Calculated properties

DFT-PBEsol run on TiZn2Sb (space group I-4m2, tetragonal), in the ZrZn2Sb lattice finished: resistivity times mean free path, ρλ (in the basal plane) = 14.85 10⁻¹⁶ Ω m², resistivity times mean free path, ρλ (along c) = 22.68 10⁻¹⁶ Ω m²
DFT-r2SCAN run on TiCu2 (space group P6/mmm) finished: resistivity times mean free path, ρλ (in the basal plane) = 10.73 10⁻¹⁶ Ω m², resistivity times mean free path, ρλ (along c) = 6.298 10⁻¹⁶ Ω m²
DFT-PBEsol run on Y2HfN3 (space group P-3m1, trigonal) finished: resistivity times mean free path, ρλ (in the basal plane) = 14.51 10⁻¹⁶ Ω m², resistivity times mean free path, ρλ (along c) = 18.95 10⁻¹⁶ Ω m², Poisson's ratio (Hill average) = 0.207, longitudinal speed of sound in a polycrystal = 6.965 km/s, transverse speed of sound in a polycrystal = 4.235 km/s, elastic Debye temperature = 590.4 K
DFT-PBEsol run on Ta2V2CN (space group P3m1) finished: resistivity times mean free path, ρλ (in the basal plane) = 12.39 10⁻¹⁶ Ω m², resistivity times mean free path, ρλ (along c) = 12.30 10⁻¹⁶ Ω m², Poisson's ratio (Hill average) = 0.280, longitudinal speed of sound in a polycrystal = 6.170 km/s, transverse speed of sound in a polycrystal = 3.409 km/s, elastic Debye temperature = 493.8 K
DFT-PBEsol run on La2RuRhGe2 (space group P-4m2) finished: resistivity times mean free path, ρλ (in the basal plane) = 26.21 10⁻¹⁶ Ω m², resistivity times mean free path, ρλ (along c) = 20.36 10⁻¹⁶ Ω m², Poisson's ratio (Hill average) = 0.286, longitudinal speed of sound in a polycrystal = 4.031 km/s, transverse speed of sound in a polycrystal = 2.206 km/s, elastic Debye temperature = 264.5 K
DFT-r2SCAN run on YCuP2 (space group I-4m2, tetragonal) finished: resistivity times mean free path, ρλ (in the basal plane) = 27.13 10⁻¹⁶ Ω m², resistivity times mean free path, ρλ (along c) = 28.53 10⁻¹⁶ Ω m²
DFT (LDA) run on Ir, -0.75% uniaxial deformation along [111] finished: resistivity times mean free path, ρλ (in the basal plane) = 3.641 10⁻¹⁶ Ω m², resistivity times mean free path, ρλ (along c) = 3.742 10⁻¹⁶ Ω m², energy relative to the unstrained cell = 1.698 meV/atom, uniaxial stress, positive in tension = -5.120 GPa
DFT-PBEsol run on V2CuCS2 (space group P3m1) finished: resistivity times mean free path, ρλ (in the basal plane) = 12.01 10⁻¹⁶ Ω m², resistivity times mean free path, ρλ (along c) = 38.37 10⁻¹⁶ Ω m², Poisson's ratio (Hill average) = 0.298, longitudinal speed of sound in a polycrystal = 7.258 km/s, transverse speed of sound in a polycrystal = 3.894 km/s, elastic Debye temperature = 560.4 K
DFT-r2SCAN run on LaNiCu2 (space group R-3m, rhombohedral) finished: resistivity times mean free path, ρλ (in the basal plane) = 9.450 10⁻¹⁶ Ω m², resistivity times mean free path, ρλ (along c) = 18.11 10⁻¹⁶ Ω m²
DFT-r2SCAN run on CaPd2Sn (space group R-3m) finished: resistivity times mean free path, ρλ (in the basal plane) = 9.077 10⁻¹⁶ Ω m², resistivity times mean free path, ρλ (along c) = 16.63 10⁻¹⁶ Ω m²
DFT-r2SCAN run on AuPd (space group P3m1, trigonal) finished: resistivity times mean free path, ρλ (in the basal plane) = 8.034 10⁻¹⁶ Ω m², resistivity times mean free path, ρλ (along c) = 17.19 10⁻¹⁶ Ω m²
DFT-PBEsol run on ScTiPt2 (space group P4/mmm), on the lattice of ScTiNi2 finished: resistivity times mean free path, ρλ (in the basal plane) = 5.542 10⁻¹⁶ Ω m², resistivity times mean free path, ρλ (along c) = 6.351 10⁻¹⁶ Ω m²
DFT-PBEsol run on HfSc2Ru3 (space group P4/mmm, tetragonal) finished: resistivity times mean free path, ρλ (in the basal plane) = 8.123 10⁻¹⁶ Ω m², resistivity times mean free path, ρλ (along c) = 8.641 10⁻¹⁶ Ω m², Poisson's ratio (Hill average) = 0.305, longitudinal speed of sound in a polycrystal = 5.319 km/s, transverse speed of sound in a polycrystal = 2.816 km/s, elastic Debye temperature = 371.1 K
DFT-r2SCAN run on Hf2AuC (space group R3m, rhombohedral), in the Nb2AuC lattice finished: resistivity times mean free path, ρλ (in the basal plane) = 7.358 10⁻¹⁶ Ω m², resistivity times mean free path, ρλ (along c) = 20.12 10⁻¹⁶ Ω m²
DFT (LDA) run on NiSi2 (space group Fm-3m), +1.2% biaxial strain in the (111) plane finished: resistivity times mean free path, ρλ (in the basal plane) = 11.86 10⁻¹⁶ Ω m², resistivity times mean free path, ρλ (along c) = 13.24 10⁻¹⁶ Ω m², energy relative to the unstrained cell = 3.307 meV/atom, mean in-plane stress, positive in tension = 3.401 GPa
DFT-r2SCAN run on LaAuGa2 (space group R-3m, rhombohedral) finished: resistivity times mean free path, ρλ (in the basal plane) = 13.69 10⁻¹⁶ Ω m², resistivity times mean free path, ρλ (along c) = 22.50 10⁻¹⁶ Ω m²